Computed values

| compound | space group | system | theory | remark | highest Γ-point phonon frequency [1/cm] |
|---|---|---|---|---|---|
| TaMo | Cmmm | - | PET-OMAD-S (machine-learned potential) | without LO-TO splitting | 220 |
| La2Ge2Se | R-3m, No. 166 | at 6 GPa | hybrid DFT (HSE06) | without LO-TO splitting | 214 |